Au5Al [No. 123], ε_biax = +0.8% in the (001) plane by EAM (force field) => energy relative to the unstrained structure 0.409 meV/atom, average in-plane normal stress (+ tensile, − compressive) 0.499 GPa